* H diffusion along the Σ13 (320)[001] symmetric tilt grain boundary in fcc Cu: DFT-PBEsol (remark: the same calculation in r2SCAN missed its lab check) energy of the substitutional H above the most stable state of H there 0.28 eV, energy of the interstitial H above the most stable state of H there 0.00 eV